## CdMg₃SeS₃ (space group Pmm2)
PBEsol results
remark: doubtful
orientationally averaged effective hole mass (harmonic average): 0.766 m_e